Calculated properties

Crystal; Symmetry; Theory; ΔH_mix relative to Tl3Ga3Se4Te2 (Cm) and Tl3Al3Se4Te2 (Cm) [meV atom⁻¹]
Tl3AlGa2Se4Te2; Cm, monoclinic; r2SCAN+D3(BJ); 2.701